Calculated properties

1. 2H-Au: PBEsol, harmonic minimum PBEsol ω$_{opt}$ at Γ (< 0 if imaginary) 39 1/cm, PBEsol wavenumber of the highest mode at q = 0 with no LO-TO correction 145 1/cm, lowest phonon frequency at cell-doubling q-points (PBEsol, negative if imaginary) 29 1/cm, largest imaginary phonon frequency from PBEsol (shown as negative, 0 if none) 0 1/cm, maximum phonon frequency (PBEsol) 152 1/cm, PBEsol mean phonon frequency ⟨ω⟩ 89 1/cm
2. tetragonal BTa$_2$ [I4/mcm]: PBEsol, harmonic minimum PBEsol ω$_{opt}$ at Γ (< 0 if imaginary) -139 1/cm, PBEsol wavenumber of the highest mode at q = 0 with no LO-TO correction 571 1/cm, lowest phonon frequency at cell-doubling q-points (PBEsol, negative if imaginary) 8 1/cm, largest imaginary phonon frequency from PBEsol (shown as negative, 0 if none) -139 1/cm, maximum phonon frequency (PBEsol) 574 1/cm
3. tetragonal ordered Hf$_{0.5}$Zr$_{0.5}$O$_2$ [P-4m2]: PBEsol, harmonic minimum PBEsol ω$_{opt}$ at Γ (< 0 if imaginary) 91 1/cm, PBEsol wavenumber of the highest mode at q = 0 with no LO-TO correction 649 1/cm, lowest phonon frequency at cell-doubling q-points (PBEsol, negative if imaginary) 35 1/cm, largest imaginary phonon frequency from PBEsol (shown as negative, 0 if none) 0 1/cm, maximum phonon frequency (PBEsol) 713 1/cm, PBEsol mean phonon frequency ⟨ω⟩ 358 1/cm
4. V₃Ru₅CuGe [R3m], element: Ge: PBEsol, harmonic minimum PBEsol ω$_{opt}$ at Γ (< 0 if imaginary) 111 1/cm, PBEsol wavenumber of the highest mode at q = 0 with no LO-TO correction 274 1/cm, lowest phonon frequency at cell-doubling q-points (PBEsol, negative if imaginary) 56 1/cm, largest imaginary phonon frequency from PBEsol (shown as negative, 0 if none) 0 1/cm, maximum phonon frequency (PBEsol) 318 1/cm, PBEsol mean phonon frequency ⟨ω⟩ 195 1/cm